DFT results

crystal, symmetry, case, theory, result
Rb6ClBr5, C2/m, (100) in-plane biaxial strain of +1%, r²SCAN, first-shell Rb bond distance (max.) 4.196 Å; perpendicular strain ε⊥ along the (100) normal -0.635 %
Cs3KRb2Cl3Br3, Cmm2, (010) in-plane biaxial strain of +2.4%, GGA-PBE, first-shell Rb bond distance (max.) 4.439 Å; perpendicular strain ε⊥ along the (010) normal -1.989 %